compound  space group  theory  remark  energy of mixing ΔE_mix (reference states: RbN3 and RbP3, both in space group I4/mcm) [meV/atom]
orthorhombic Rb2PN5  Fmmm  PBEsol+D3(BJ)  doubtful: it includes the strain energy of another functional's geometry  118.2